Computed values

r²SCAN+rVV10 gives the reaction Ge-Se + HCl → Ge-Cl + H-Se of one molecule with one Ge-Se bond in amorphous GeSe (at one 2.41 Å bond picked for a low transition state, with the attacked Ge bonded to 1 Se and 3 Ge, and the leaving Se to 2 Ge at an angle of 113° to the bond, before the molecule comes) (remark: a learned potential made the glass) a net atomic charge on the attacked Ge (Bader) of 0.29 e and a Bader charge on the leaving Se atom of -0.61 e.